With vdW-DF-cx, we obtain for As2TeSe2 [R-3m] a density ρ of 6.05 g/cm3 and a density of states at the Fermi level of 0.00 per eV per atom.
Calculations on monoclinic RbIO$_{3}$ [Cc] with r2SCAN yield a net magnetic moment μ of 0.00 μ_B/atom.
With PBE, we obtain for MnPdAs [F-43m] a volume of 17.9 A^3/atom.
Calculations on Na2BeF4 [P21/c] with r2SCAN yield a high-frequency dielectric constant ε$_{∞}$ of 1.83, a minimum optical vibrational frequency of 71 cm^-1, a frequency of the highest optical mode at the Γ point (LO–TO splitting included) of 960 cm^-1 and an inverse effective dielectric constant (1/ε$_{∞}$ − 1/ε_0) of 0.382.
With r2SCAN, we obtain for Y2Pa2CH3 [P3m1] a volume of 15.8 A^3/atom.
Calculations on tetragonal MgRh$_{2}$Si$_{2}$ [I4/mmm] with r2SCAN yield a density ρ of 6.12 g/cm3, an energy above the lowest-energy combination of other phases of 33 meV/atom, a cohesive energy of 5.14 eV atom⁻¹ and a density of states at the Fermi level of 0.35 per eV per atom.
Calculations on Pt2CdZn [Pmmm] with PBEsol yield an electrical resistivity at 300 K of 3.7 μΩ cm.
Calculations on hexagonal HfAuAl [P6$_{3}$mc] with PBEsol, harmonic yield a PBEsol highest phonon frequency ω$_{max}$ of 334 cm^-1, a largest imaginary phonon frequency from PBEsol (shown as negative, 0 if none) of 0 cm^-1, a softest optical mode frequency at q = 0 in GGA-PBEsol (negative if unstable) of 85 cm^-1, a mean vibration frequency ⟨ω⟩ of gold atoms with the PBEsol functional of 101 cm^-1, a PBEsol rms displacement of Au along one axis at 298 K of 0.075 Å and a PBEsol rms displacement of Au along one axis at 0 K of 0.031 Å.
Calculations on α-LiAlO$_{2}$ with r2SCAN+D4 yield a density ρ of 3.46 g/cm3 and an energy above the lowest-energy combination of other phases of -87 meV/atom. As measured, LiAlO2 (R-3m) has a density of 3.401 g/cm³ (α).
Calculations on SnTe [Pnma] with HSE06 with spin-orbit coupling yield an E$_{inv}$ (HSE06, negative for inverted bands) of 0.80 eV, an E$_{g}$ (HSE06+SOC) of 0.00 eV and a topological bandgap E$_{g}$,topo (HSE06) of 0.00 eV.
With r2SCAN+rVV10, we obtain for Ag2InRhF8 [P-1] a heat of formation of -1.94 eV atom⁻¹.
With r2SCAN, we obtain for titanite (CaTiSiO$_{5}$) [C2/c] a high-frequency dielectric constant ε$_{∞}$ of 4.11, a minimum optical phonon frequency at q = 0 of 81 cm^-1, a frequency of the highest optical mode at the Γ point (LO–TO splitting included) of 1009 cm^-1 and an average frequency ω$_{avg}$ of the polar lattice vibrations of 91 cm^-1.
Calculations on hexagonal Bi$_{2}$Ti$_{2}$PoS$_{4}$ [P$\bar{6}$m2] with r2SCAN+D4, for the best-conducting or the mean polarisation yield a lowest plasmon energy for the most conductive or the average polarisation of 8.04 eV.
With r2SCAN+rVV10, we obtain for trigonal MgBr$_{2}$ [P$\bar{3}$m1] a density ρ of 3.85 g/cm3, an energy above the lowest-energy combination of other phases of -929 meV/atom and a cohesive energy of 3.30 eV atom⁻¹. In the lab, it shows a density of 3.72 g/cm³ (trigonal) and a cohesive energy of 222.9 kcal/mol.
Calculations on KBaCl3 [P3m1] with HSE06 yield a heat of formation of -2.45 eV atom⁻¹.
Calculations on monoclinic Li$_{3}$PS$_{4}$ [Cm] with r2SCAN (remark: without LO-TO splitting) yield a highest-frequency Γ mode without LO–TO splitting of 544 cm^-1.